Computed values

| Crystal | Symmetry | Theory | Computed DD-RSH-CAM Eg(min. direct) − Eg(fundamental) [eV] |
|---|---|---|---|
| TlLuSe2 | R-3m, no. 166 | DD-RSH-CAM with spin-orbit coupling | 1.11 |
| ordered In0.25Ga0.75N | Pmn21, no. 31 | DD-RSH-CAM with spin-orbit coupling | 0.00 |
| B2 KCl | Pm-3m | DD-RSH-CAM | 0.25 |
| Ba4CaCdBi4 | I222, no. 23 | DD-RSH-CAM with spin-orbit coupling | 0.13 |
| Pb2P2Se6 | P21/c, no. 14 | DD-RSH-CAM with spin-orbit coupling | 0.12 |
| La(SeO4)Br | C2/m, no. 12 | DD-RSH-CAM with spin-orbit coupling | 0.02 |
| defect chalcopyrite CdAl2S4 | - | DD-RSH-CAM with spin-orbit coupling | 0.05 |
| CuAu-ordered Ga0.5Al0.5As | P-4m2, no. 115 | DD-RSH-CAM with spin-orbit coupling | 0.09 |
| ZnAl2S4 | P3m1, no. 156 | DD-RSH-CAM with spin-orbit coupling | 0.46 |
| Ca2CN | C2/m | DD-RSH-CAM | 0.00 |
| Li2BeH4 | I41/a | DD-RSH-CAM | 0.86 |
| LiInS2 | Pna21 | DD-RSH-CAM with spin-orbit coupling | 0.00 |
| Rb2AgC3 | R3m, no. 160 | DD-RSH-CAM with spin-orbit coupling | 0.07 |
| AlSCl | Pca21, no. 29 | DD-RSH-CAM | 0.08 |
| RbYMgF6 | F-43m, no. 216 | DD-RSH-CAM with spin-orbit coupling | 0.00 |
| NaGe2Cl5 | C2 | DD-RSH-CAM with spin-orbit coupling | 0.45 |
| SrMgC4 | P42/nnm, no. 134 | DD-RSH-CAM with spin-orbit coupling | 0.17 |
| NaAlS2 | Pna21, no. 33 | DD-RSH-CAM | 0.15 |
| LuAl(BO3)2 | R-3, no. 148 | DD-RSH-CAM with spin-orbit coupling | 0.00 |
| spinel Lu2MgSe4 | - | DD-RSH-CAM with spin-orbit coupling | 0.00 |
| Na5Li(O2)3 | P-62m, no. 189 | DD-RSH-CAM | 0.28 |
| InPaO4 | C2/c, no. 15 | DD-RSH-CAM with spin-orbit coupling | 0.06 |
| K2SeBr6 | Fm-3m, no. 225 | DD-RSH-CAM with spin-orbit coupling | 0.35 |
| BaAlBO4 | Pna21, no. 33 | DD-RSH-CAM with spin-orbit coupling | 0.00 |
| RbHSe | P4/nmm, no. 129 | DD-RSH-CAM with spin-orbit coupling | 0.22 |
| Ni2In-type Rb2S | - | DD-RSH-CAM with spin-orbit coupling | 0.00 |
| Ca2AsCl | R-3m, no. 166 | DD-RSH-CAM with spin-orbit coupling | 0.00 |
| defect stannite ZnIn2Se4 | I-42m | DD-RSH-CAM with spin-orbit coupling | 0.00 |
| TlPF6 | Pa-3, no. 205 | DD-RSH-CAM with spin-orbit coupling | 0.00 |
| NaLi2Sb | Fm-3m, no. 225 | DD-RSH-CAM with spin-orbit coupling | 1.23 |
| BeGa2S4 | I-42m | DD-RSH-CAM with spin-orbit coupling | 0.00 |
| NaAgI2 | P4/mmm, no. 123 | DD-RSH-CAM with spin-orbit coupling | 0.67 |